Calculations on NiSiZr in C2/m, #12 with HSE03 yield a volume of 14.9 Å³ per atom. Calculations on Sr3Al2O6 (tristrontium aluminate) in I4/mmm, #139 (at 6 GPa) with PBEsol0 yield a volume of 12.0 Å³ per atom. Calculations on ZrRhPdAu in Pmmm with GGA-PBEsol yield a volume of 15.9 Å³ per atom. Calculations on Ir6WZr in P-6m2, #187 with PET-OMat-S (machine-learned potential) yield a volume of 15.2 Å³ per atom. With r²SCAN+SOC, we obtain for PdCdAu2 in F222 a volume of 17.1 Å³ per atom. Calculations on HgSTe4Zn4 in R3m, #160 with SOGGA yield a volume of 27.0 Å³ per atom. Calculations on ordered MgSe0.5Te0.5 in P4/mmm, #123 with LDA yield a volume of 22.4 Å³ per atom. With GFN1-xTB (tight binding), we obtain for AlAs4B3 in R3m, #160 (at 8 GPa) a volume of 14.2 Å³ per atom. Calculations on CuGaHg2S3Te in P1, #1 with GAM yield a volume of 26.3 Å³ per atom. With r²SCAN, we obtain for BaCl3Cs in P4/mbm, #127 a volume of 40.2 Å³ per atom. With r²SCAN, we obtain for ordered Sn0.5Si0.5O2 in P2/c, #13 a volume of 9.6 Å³ per atom. Calculations on RhS2Te in C2/m, #12 (+2.4% biaxial strain in the (001) plane) with HISS yield a volume of 21.5 Å³ per atom. With HSE, we obtain for Bi2ScV2Zr in I4mm, #107 a volume of 20.3 Å³ per atom. With GGA-PBEsol, we obtain for AlSbO4 (aluminum antimonate) in Cmcm, #63 a volume of 11.6 Å³ per atom. Calculations on HfMn3P2 in I4mm, #107 with r²SCAN yield a volume of 13.7 Å³ per atom. Calculations on La4MgN4Zn in Cmmm, #65 with WC yield a volume of 18.3 Å³ per atom.